Lu₃As₂Se in P3̄m1, trigonal by r²SCAN → energy of formation -1.8 eV per atom
Ba6MgAg2 in Immm by r²SCAN → energy of formation -0.1 eV per atom
La₆C₂O₂N in C2/m, monoclinic by r²SCAN → energy of formation -1.5 eV per atom
Rb₂ZnPH in P2₁/m, monoclinic by r2SCAN+rVV10 → energy of formation -0.4 eV per atom
RbPaIrO₆ in Imma, orthorhombic by r²SCAN → energy of formation -2.1 eV per atom
Cs₂NdTbTe₄ in P3̄m1, trigonal by r2SCAN+rVV10 → energy of formation -1.7 eV per atom
ZrReSi in P6̄2m, hexagonal by r²SCAN → energy of formation -0.8 eV per atom
V₂PdC in P6₃/mmc, hexagonal by r²SCAN → energy of formation -0.5 eV per atom
TiH₂S in R3m, rhombohedral by r²SCAN → energy of formation -0.8 eV per atom
C₁₁H₁₀N₄O in Aea2, orthorhombic by r2SCAN+rVV10 → energy of formation -0.1 eV per atom
Pd₆Pt₂Sn in C2/m, monoclinic by r²SCAN → energy of formation -0.2 eV per atom
KVS3 in P21/m by r2SCAN+rVV10 → energy of formation -1.1 eV per atom
Mg3AgAu in C2/m by r²SCAN → energy of formation -0.3 eV per atom
In₂O(AsO₄) in P1̄, triclinic by r²SCAN → energy of formation -1.6 eV per atom
Hf₂TaZn₆ in P6/mmm, hexagonal by r²SCAN → energy of formation -0.2 eV per atom
KCoZnH₆ in P312, trigonal by r²SCAN → energy of formation -0.2 eV per atom
Y₈GeSb₄Se₃ in R3̄m, rhombohedral by r2SCAN+rVV10 → energy of formation -1.6 eV per atom
V₄NiRu₅ in P4/mmm, tetragonal by r²SCAN → energy of formation -0.2 eV per atom
CsCdInF6 in Imma by r²SCAN → energy of formation -2.8 eV per atom
SrMg4Al in Pmma by r²SCAN → energy of formation -0.1 eV per atom
Pt₂NiAl in I4/mmm, tetragonal by r²SCAN → energy of formation -0.7 eV per atom
CsHgAl₂I₈ in P3̄, trigonal by r2SCAN+rVV10 → energy of formation -0.8 eV per atom
Fr₅Am₂S₄ICl₈ in Immm, orthorhombic by r2SCAN+rVV10 → energy of formation -1.9 eV per atom
CuSO₄·3H₂O in Cc, monoclinic by r2SCAN+U+rVV10 → energy of formation -1.2 eV per atom [measured: formation enthalpy = -1.1638 eV/atom (bonattite, 298.15 K)]